DFT results

With r2SCAN, we obtain for BaCa6Mg6 (space group R3m) a mass density of 1.99 g/cm^3, an energy relative to competing phases of 45 meV/atom, a cohesive energy of 1.96 eV atom⁻¹ and a Fermi-level density of states of 0.81 per eV per atom. Calculations on Heusler ScPd₂Al with r2SCAN yield a mass density of 7.37 g/cm^3, an energy relative to competing phases of -36 meV/atom and a Fermi-level density of states of 0.47 per eV per atom. With r2SCAN, we obtain for LiPd₃In₄ (space group R3̄m) a mass density of 9.28 g/cm^3, an energy relative to competing phases of 29 meV/atom, a cohesive energy of 3.47 eV atom⁻¹ and a Fermi-level density of states of 0.30 per eV per atom. With r²SCAN+U, we obtain for manganese(IV) selenite (space group P2₁/c) a mass density of 4.07 g/cm^3 and an energy relative to competing phases of -57 meV/atom.